Calculations on EuTa2WS6 (Amm2) (temperature: 300) with Boltzmann equation in the hybrid HSE06 (remark: without scattering by spins) yield a mean lattice thermal conductivity at 300 K by the Boltzmann equation in HSE06 of 8.46 W/(m K), a lattice thermal conductivity in its worst direction at 300 K by the Boltzmann equation in HSE06 of 2.01 W/(m K) and a ratio of the best direction's lattice thermal conductivity to the worst's at 300 K by the Boltzmann equation in HSE06 of 6.21.

Calculations on MgGeTeO6 (P42nm) (temperature: 300) with Boltzmann equation in the hybrid HSE06 yield a mean lattice thermal conductivity at 300 K by the Boltzmann equation in HSE06 of 23.73 W/(m K), a lattice thermal conductivity in its worst direction at 300 K by the Boltzmann equation in HSE06 of 22.06 W/(m K), a ratio of the best direction's lattice thermal conductivity to the worst's at 300 K by the Boltzmann equation in HSE06 of 1.23, a mean width of the phonons, as a share of their frequency, at 300 K by the Boltzmann equation in HSE06 of 0.83 % and a share of the lattice thermal conductivity that is tunnelling between modes at 300 K by the Boltzmann equation in HSE06 of 1.45 %.